Calculated properties

Q: What does r2SCAN+rVV10 give for monoclinic K2PoCl8 in #12?
A: The density of states effective mass for electrons is 13 mₑ, the N_C (300 K) is 1.2e+21 cm^-3, the E_CB2 − E_CB1 is 0.64 eV, the hole effective mass m_p* is 4.0 mₑ, the m_h* (DOS) is 10 mₑ and the N_v at room temperature is 8.3e+20 cm^-3.

Task: estimate the r2SCAN+rVV10 result for tetragonal Ca7Sb3N2 in #139.
Answer: unscreened free-electron (Drude) plasma energy 2.06 eV, minimum Drude plasma frequency over polarization directions 1.41 eV, lowest-energy plasmon 13.10 eV, absorptance averaged over the solar spectrum in the opaque limit 74 %, visible transmittance T_vis at a film thickness of 10 nm 81 % and bandwidth of hyperbolic dispersion 0.00 eV

Task: estimate the r2SCAN shifted to the HSE06 gap result for Cs2Sc2Sb2O7 in P-3m1.
Answer: optical absorption edge at 1 μm⁻¹ (direct transitions only) 4.84 eV, theoretical energy difference ΔE (absorption onset minus band gap) 0.18 eV, optical absorption edge at 10 μm⁻¹ (direct transitions only) 4.97 eV, optical absorption coefficient for vertical transitions at a wavelength of 589 nm 0.00 per μm and ideal solar cell efficiency for a 0.5 μm thick absorber with direct absorption only 0.0 %

Task: estimate the r2SCAN+U shifted to the HSE06 gap result for orthorhombic Ba3La2Cr2Ti3O15 in #65.
Answer: optical absorption edge at 1 μm⁻¹ (direct transitions only) 2.95 eV, theoretical energy difference ΔE (absorption onset minus band gap) 0.07 eV, optical absorption edge at 10 μm⁻¹ (direct transitions only) 3.64 eV, optical absorption coefficient for vertical transitions at a wavelength of 589 nm 0.00 per μm and ideal solar cell efficiency for a 0.5 μm thick absorber with direct absorption only 5.0 %